We ran HSE06 hybrid DFT on LaPd5Sb (R-3) and found that its theoretical band-gap energy (incl. SOC) is 0.00 eV.

When the barium gold antimonide BaAuSb (I4_1md) is calculated with r²SCAN+rVV10, the theoretical band-gap energy (incl. SOC) is 0.00 eV.

When the Fe-Ni-Au compound Fe2Ni9Au (P4/mmm) is calculated with r2SCAN meta-GGA, the theoretical band-gap energy (incl. SOC) is 0.00 eV.

When the tantalum sulfide TaS2 (R-3m) is calculated with HSE06 hybrid DFT, the theoretical band-gap energy (incl. SOC) is 0.00 eV.

We ran r2SCAN meta-GGA on the Mg-Tl compound Mg5Tl2 (Ibam) and found that its theoretical band-gap energy (incl. SOC) is 0.00 eV.

When the Ta-W-Mo compound TaW6Mo (P4/mmm) is calculated with r2SCAN meta-GGA, the theoretical band-gap energy (incl. SOC) is 0.00 eV.

We ran r2SCAN meta-GGA on the Sc-Ta-Fe compound Sc2TaFe (Imm2) and found that its theoretical band-gap energy (incl. SOC) is 0.00 eV.

When the Mg-Ir-Zn compound Mg2Ir3Zn6 (C2/m) is calculated with r2SCAN meta-GGA, the theoretical band-gap energy (incl. SOC) is 0.00 eV.

We ran r²SCAN+rVV10 on the bismuth telluride Bi2Te (I4_1/amd) and found that its theoretical band-gap energy (incl. SOC) is 0.00 eV.

When the Ba-Au-Sn compound Ba4AuSn (C2/c) is calculated with r2SCAN meta-GGA, the theoretical band-gap energy (incl. SOC) is 0.00 eV.

When the bismuth tin selenide BiSnSe3 (P2_1/m) is calculated with HSE06 hybrid DFT, the theoretical band-gap energy (incl. SOC) is 0.00 eV.

We ran r2SCAN meta-GGA on the Ni-Pd-Pt compound Ni2PdPt3 (P4/mmm) and found that its theoretical band-gap energy (incl. SOC) is 0.00 eV.

We ran r2SCAN meta-GGA on the Hf-Ag-In compound Hf3Ag2In2 (C2/m) and found that its theoretical band-gap energy (incl. SOC) is 0.00 eV.

When the hafnium zirconium gold nitride HfZrAuN (Cmcm) is calculated with r2SCAN meta-GGA, the theoretical band-gap energy (incl. SOC) is 0.00 eV.

When the Hf-Rh-Pt compound Hf2Rh5Pt (Pbam) is calculated with r2SCAN meta-GGA, the theoretical band-gap energy (incl. SOC) is 0.00 eV.

We ran HSE06 hybrid DFT on Ba3AsI2 (C2/m) and found that its theoretical band-gap energy (incl. SOC) is 0.00 eV.

We ran r2SCAN meta-GGA on the Mn-Pd-Au compound Mn2Pd7Au3 (Fmmm) and found that its theoretical band-gap energy (incl. SOC) is 0.00 eV.

When MoRh2Pt6 (P42/mnm) is calculated with r2SCAN meta-GGA, the theoretical band-gap energy (incl. SOC) is 0.00 eV.

When the barium scandium tin oxide Ba2Sc2Sn2O (I4/mmm) is calculated with HSE06 hybrid DFT, the theoretical band-gap energy (incl. SOC) is 0.00 eV.

When the Ta-Au-Zn compound Ta2AuZn (P4mm) is calculated with r2SCAN meta-GGA, the theoretical band-gap energy (incl. SOC) is 0.00 eV.

When TaVMn2Fe2Ge2 (P-4m2) is calculated with r2SCAN meta-GGA, the theoretical band-gap energy (incl. SOC) is 0.00 eV.

We ran r2SCAN meta-GGA on Ba2MgPtO6 (Fm-3m) and found that its theoretical band-gap energy (incl. SOC) is 0.00 eV.

We ran r²SCAN+rVV10 on PtPSe4 (C2/m) and found that its theoretical band-gap energy (incl. SOC) is 0.00 eV.

We ran r2SCAN meta-GGA on the calcium iridium indium germanide Ca2Ir2In3Ge (Cm) and found that its theoretical band-gap energy (incl. SOC) is 0.00 eV.